Computed values

compound	symmetry	system	method	remark	result
Sr6RhGa2	#189	(10-10) surface, 7.6 Å film	PET-OMAD-S (machine-learned potential)	-	surface energy σ 0.41 J/m²
YIrBi	P31m	Sc substituting for Y, 1 in 9	PET-OMAD-S (machine-learned potential)	-	substitutional energy 0.41 eV
Ba2Au3Zn4Sn	#21	-	rev-vdW-DF2	-	electronic density of states near the Fermi level (within about 0.4 eV) 0.504 states/eV per atom
indium(III) phosphide (InP)	-	Hf substitutional on In, 1 in 16	r²SCAN	-	lattice parameter a 5.909 Å; mean dopant-site bond length (CN = 4) 2.516 Å; volume change per atom 0.212 %
Ca3Zr3Te3S2O16	#1	close pair	r²SCAN	-	calculated max. energy gap near E_F 1.176 eV; calculated HOMO-LUMO energy gap ΔE_HL 1.176 eV
LiRuBi2O6	P21/c	neutral O vacancy (4-fold site), 40-atom cell	vdW-DF2	not the ground state; doubtful: the moment doesn't fit the electron count, so bands are partly filled on this k-mesh	total spin moment per cell 9.876 μ_B; largest single-site spin moment (m_max) 1.623 μ_B
V5GaAl2	#139	(100) surface, 9.1 Å film	GGA-PBEsol	-	surface energy σ 2.14 J/m²
La3ZnIn2	#123	-	GGA-PBEsol	-	calculated energy gap 0.00 eV
Ba6S5	#12	-	SOGGA11	-	E_form -1.73 eV/atom
potassium germanium trichloride (KGeCl3)	#11	Sb substitutional on Ge, 1 in 6	r2SCAN+D3(BJ)	doubtful: it includes the strain energy of another functional's geometry	substitutional energy 1.41 eV
tribarium tungstate (Ba3WO6)	#12	(010) surface, 12.1 Å film	HSE12	doubtful: it includes the strain energy of another functional's geometry	surface energy σ 0.64 J/m²
Nb3Al2C	P4132	(001) surface, 5.3 Å film	LDA	doubtful: it includes the strain energy of another functional's geometry	surface energy σ 2.88 J/m²
CsCo2Se2	#139	Te substitutional on Se, 1 in 10	PBEsol+DMFT	-	maximum dynamically screened moment of a d shell in the paramagnetic state 0.677 μ_B; largest instantaneous d-shell magnetic moment 1.598 μ_B
manganese(II) carbonate (MnCO3)	#13	(001) surface, 11.6 Å film	r2SCAN+rVV10	not the ground state	net spin moment 1.00 Bohr magnetons per atom
ScInS2	P63/mmc	(11-20) surface, 7.3 Å film	HSE	-	average nearest-neighbor distance 2.582 Å; separation of the film's two opposite outermost atomic planes 6.538 Å; minimum atomic pair distance r_min 2.409 Å
hexagonal UPt3	-	(10-10) surface, 9.8 Å film	MVS	doubtful	electron work function 3.48 eV
Hf2TiN	#71	(010) surface, 8.1 Å film	MS0	-	electronic density of states near the Fermi level (within about 0.2 eV) 0.689 states/eV per atom
Zr2Pt2GaBi	I-42d	(110) surface, 4.5 Å film	MS0	doubtful: it includes the strain energy of another functional's geometry	surface energy σ 1.61 J/m²
Cu2HgSnTe4	#121	Bi substitutional on Hg, 1 in 4	HSE	doubtful: it includes the strain energy of another functional's geometry	substitutional energy 1.40 eV
AgNi5Te8	I-4m2	neutral Te vacancy (next to 1 Ag and 3 Ni), 28-atom cell	r²SCAN	-	electronic density of states near the Fermi level (within about 0.4 eV) 0.578 states/eV per atom
FeSi-type ruthenium monosilicide	-	Pd substitutional on Si, 1 in 16	r²SCAN	-	lattice parameter a 4.717 Å; mean dopant-site bond length (CN = 13) 2.724 Å; volume change per atom 0.758 %
SrAuAg2	#160	(11-20) surface, 7.0 Å film	r²SCAN	doubtful	electron work function 3.71 eV
Sc4GeO8	#12	(100) surface, 10.1 Å film	HSEsol	-	calculated smallest direct gap 5.700 eV
MgHgGa2Al2S6Se2	#1	-	PET-OMat-S (machine-learned potential)	-	atomic volume 24.0 A^3/atom